Calculated properties

Within HISS, phosphorus at the aluminum position in AlN (aluminum nitride) (net spin 1 μB at charge +1 and 0 μB at charge 0, in a metastable form at charge 0) (remark: one charge is never the lowest (negative U)) is found to have a generalized coordinate change ΔQ, charge states +1/0 of 4.31 amu^½ Å and a ΔR_max between charge states +1 and 0 of 0.62 angstrom. A neutral S atom on As's site in clean GaAs(111)B-2×2 (1.66 nm² cell) was studied in r2SCAN+rVV10 (remark: includes a rearrangement of the surface), where its mean length of the S atom's bonds to the host (in an adatom's place) equals 2.26 Å and its mean length of the S atom's bonds to the host (in the top atomic layer (a site that bears an adatom)) equals 2.39 Å. The silicon–hydrogen complex (Si_Ge–Hᵢ) in Ge (at the measured lattice, charge 0, spin 1/2, about C3v symmetry) was studied in PBEsol on HSE06 geometries (remark: this charge is never the stable one; probably depends on the cell's size), where its total spin population on the Ge atoms equals 0.92 electrons, its total spin population on the H atoms equals 0.03 electrons and its total spin population on the Si atoms equals 0.05 electrons. Within harmonic transition-state theory on optB88-vdW//rev-vdW-DF2, the dissociation of adsorbed SiH(CH₃)₃ into adsorbed Si(CH₃)₃ and H on F-precovered Mo(110) (10.7 F atoms per nm²) (1.12 nm² cell) (remark: the same calculation in rev-vdW-DF2 missed its lab check on clean surfaces' barriers; the layer has a lower arrangement that the search missed; the layer rearranges into a higher form than its reference, and a lower one may exist; any barrier to entering the layer is left out; may be too fast, as any rise to the separated fragments isn't counted) is found to have a log10 of the reactive sticking coefficient at 300 °C, neglecting site blocking by the layer of 0.0. Within transition-state theory on rev-vdW-DF2, a single niobium adatom on a bare RuAl(110) surface (remark: the same calculation in r2SCAN+rVV10 missed its lab check on barriers) is found to have an adatom hop rate per path along the easy diffusion direction at 25 °C of 3.5e-13 s⁻¹, an adatom hop rate per path along the easy diffusion direction at 100 °C of 3.7e-08 s⁻¹, an adatom hop rate per path along the easy diffusion direction at 250 °C of 0.020 s⁻¹ and an adatom hop rate per path along the easy diffusion direction at 400 °C of 31 s⁻¹. As on Ga's site near the interface of pseudomorphic In0.5Ga0.5As on InP(001) (2.3 Å into the In0.5Ga0.5As from interface 1, at a site bonded to 4 As) was studied in DFT-HSE06 (remark: one site in one model; this method missed its lab check), where its Franck–Condon (vertical) charge transition level, +1 → 0, above the In₀.₅Ga₀.₅As valence band edge equals 0.59 eV, its structural relaxation energy after vertical charging, q = +1 to q = 0 equals 0.13 eV, its Franck–Condon (vertical) charge transition level, 0 → +1, above the In₀.₅Ga₀.₅As valence band edge equals 0.34 eV, its structural relaxation energy after vertical charging, q = 0 to q = +1 equals 0.13 eV and its offset ΔQ of the potential energy minima in the configuration coordinate diagram, +1/0 equals 1.9 amu^½ Å. Within DFT-HSE06, an O vacancy near the o-Hf₀.₅Zr₀.₅O₂(100)/a-Al₂O₃ interface (5.1 Å into the amorphous Al2O3 from interface 2, at a site bonded to 3 Al) (remark: one site in one model; a metastable level; this method missed its lab check; includes rebonding) is found to have an ε_vert(+1 → 0) − E_VBM(orthorhombic Hf₀.₅Zr₀.₅O₂) of 4.79 eV, a structural relaxation energy after vertical charging, q = +1 to q = 0 of 1.60 eV, an ε_vert(0 → +1) − E_VBM(orthorhombic Hf₀.₅Zr₀.₅O₂) of 0.96 eV, a structural relaxation energy after vertical charging, q = 0 to q = +1 of 2.23 eV and an offset ΔQ of the potential energy minima in the configuration coordinate diagram, +1/0 of 4.6 amu^½ Å. Within transition-state theory on r2SCAN+rVV10, the etch step (*Si)(*SiH)SiF2 + HF(g) + HF(g) → (*Si)SiF3 + *SiH2 + HF(g) (HF breaking the Si-Si chain bond, with a second HF as the proton's relay; once the site has reacted with 1 HF) on Si(110) surface with each topmost Si atom bonded to one H atom (1.25 nm² cell) (remark: this method missed its lab check on barriers; a lower path may exist; other bonds change too) is found to have a decadic logarithm of the barrier-crossing rate constant in s⁻¹ from the adsorbed state at 25 °C of -12.0, a decadic logarithm of the barrier-crossing rate constant in s⁻¹ from the adsorbed state at 250 °C of -2.3 and a decadic logarithm of the barrier-crossing rate constant in s⁻¹ from the adsorbed state at 600 °C of 2.8. Within transition-state theory on RPBE//r2SCAN+rVV10, the etch step (*O)3SiF + HF(g) + H2O(g) → (*O)2SiF2 + *OH + H2O(g) (HF breaking the Si-O back bond, with H2O as the proton's relay; biaxially strained by +2%) on OH-terminated SiO₂(101) (α-cristobalite, single silanols, 4.9 OH nm⁻²) (1.70 nm² cell) (remark: r2SCAN+rVV10 missed its lab check on barriers; a higher saddle may lie on the way; a lower path may exist) is found to have a decadic logarithm of the barrier-crossing rate constant in s⁻¹ from the adsorbed state at 25 °C of -13.7, a decadic logarithm of the barrier-crossing rate constant in s⁻¹ from the adsorbed state at 250 °C of -3.1 and a decadic logarithm of the barrier-crossing rate constant in s⁻¹ from the adsorbed state at 600 °C of 2.5. Within r2SCAN+rVV10//rev-vdW-DF2, the reaction of adsorbed H₂O with adsorbed O to form 2 adsorbed OH on the Hf/N-terminated (100) surface of HfN (remark: the same calculation in rev-vdW-DF2 missed its lab check) is found to have a transition-state energy relative to the separately adsorbed reactants of 0.26 eV. Within ωB97M-V/SMD//B3LYP-D4, H₃PO₄-mediated Si–O bond scission in the SiO₂ model cluster SiF₃-OSiF₃ in water (3 further explicit waters, etchant at 1 mol/L, associative path) (remark: this method missed its lab check) is found to have a G(reactant complex) − G(separated reactants) at 25 °C of 14.4 kJ/mol, a relative Gibbs energy of TS1 (Si-O bond forming and H transfer, 25 °C, separated reactants taken as zero) of 15.1 kJ/mol, a Gibbs energy change from the separated reactants to the first intermediate (adduct) at 25 °C of 0.0 kJ/mol, a Gibbs free energy of TS2 (Si–O bond formation) relative to the separated reactants at 25 °C of 18.2 kJ/mol, a second-intermediate free energy referenced to the free reactants (adduct, 25 °C) of -8.3 kJ/mol and a ΔG of TS3 vs. separated reactants (Si-O bond breaking, 2 H transfers, 25 °C) of 31.4 kJ/mol. gaseous In(OiPr)2 (name: diisopropoxoindium) was studied in binary-encounter-Bethe (BEB) theory on G0W0 levels//ωB97X-D3(BJ) (remark: not checked against measurements), where its ⟨σ_ion v⟩ for Maxwellian electrons at kT_e = 2 eV equals 6.9e-16 m³/s, its ⟨σ_ion v⟩ for Maxwellian electrons at kT_e = 3 eV equals 5.2e-15 m³/s, its ⟨σ_ion v⟩ for Maxwellian electrons at kT_e = 5 eV equals 3.3e-14 m³/s and its ⟨σ_ion v⟩ for Maxwellian electrons at kT_e = 10 eV equals 1.7e-13 m³/s. decomposition of adsorbed CH₂CNCH to adsorbed CH₂CN and adsorbed CH on Co/Si-terminated CoSi₂(110) was studied in r2SCAN+rVV10//rev-vdW-DF2 (remark: the same calculation in rev-vdW-DF2 missed its lab check), where its E_a from the adsorbed reactant equals 1.26 eV. Within optB88-vdW//rev-vdW-DF2, the reaction NH₃* → NH₂* + H* on Ru(10-15) precovered with 1.2 DMPD per nm² (1.69 nm² cell, dmpd: 2,4-dimethylpentadienyl) (remark: the same calculation in rev-vdW-DF2 missed its lab check on clean surfaces' barriers; the clean surface's cell may differ in width) is found to have a TS energy shift, covered minus clean surface, gas-referenced of 0.22 eV. Within DFT-HSE06, niobium at the arsenic position in As₂Se₃ (C2/m) (on the 4i site with 6 Se neighbours at a mean 2.68 Å) (remark: a charge may not be stable; this method missed its lab check on levels) is found to have a luminescence band width at 300 K for capture of a hole by the defect with charge +1 of 0.29 eV. O_i in a-In-Zn-O (In:Zn = 2:1) (mean over sites) was studied in DFT-r2SCAN (remark: a learned potential made the glass; not checked against measurements, and a related check on crystals missed), where its ε(0/-2) − E_v equals 0.38 eV.